Calculated properties

[SOGGA] rhombohedral Co6Ru (R-3m, no. 166), iron at the cobalt position (site 3 of 3), Fe doping level: 16.7%: mean density of states in a window of roughly ±0.4 eV centred on EF = 1.296 states/eV per atom, spin polarization around the Fermi energy = -36.58 %, net spin magnetization integrated over the cell = 9.964 Bohr magnetons, maximum site-projected spin moment = 2.437 Bohr magnetons
[r2SCAN+rVV10] Nb4CoRh3 (Fmm2) (remark: doubtful: the cell and its end members may not have kept one structure): mixing enthalpy with respect to Pmma NbRh and Pmma NbCo = 26.25 meV/atom
[WC] trigonal Sn6InCu3Au2(10-10) slab (P-3m1, no. 164), film thickness 3.7 Å (remark: doubtful): mean density of states in a window of roughly ±0.2 eV centred on EF = 0.430 states/eV per atom
[DFT-LDA] tetragonal Sn6InNi4(001) slab (I-42m, no. 121), film thickness 14.1 Å: mean density of states in a window of roughly ±0.2 eV centred on EF = 0.488 states/eV per atom
[r2SCAN+SOC] HfZrN (P2/m): mean density of states in a window of roughly ±0.4 eV centred on EF = 0.629 states/eV per atom
[r2SCAN+rVV10] monoclinic ZnLaF5 (C2/c, no. 15), neutral vacancy on the zinc sublattice, calculated in a cell of 28 atoms: net spin magnetization integrated over the cell = 2 Bohr magnetons, maximum site-projected spin moment = 0.279 Bohr magnetons
[DFT (r2SCAN)] orthorhombic Ni2Pt3Co(010) slab (Cmmm, no. 65), film thickness 17.0 Å (remark: doubtful: it includes the strain energy of another functional's geometry): specific surface energy = 2.2 J m-2
[r2SCAN+SOC] HfTi5N5 (C2/m), Zr substituting for Ti (site 1 of 3), 6.67% Zr: mean density of states in a window of roughly ±0.4 eV centred on EF = 0.454 states/eV per atom
[DFT (r2SCAN)] Ta2Si (I4/mcm): mean density of states in a window of roughly ±0.2 eV centred on EF = 0.499 states/eV per atom
[hybrid DFT (HSE06)] ScCu6Si2 (P4/mmm): mean density of states in a window of roughly ±0.4 eV centred on EF = 0.280 states/eV per atom
[MVS] ZrSiO4 (I41/amd), Cr substituting for Si, 1 in 8: net spin magnetization integrated over the cell = 2.009 Bohr magnetons, maximum site-projected spin moment = 1.836 Bohr magnetons
[hybrid DFT (HSE06)] ScLa2Ge2, (100)-oriented film, roughly 8 angstroms thick, using the ordered phase's crystallographic axes: work function Φ = 2.5 eV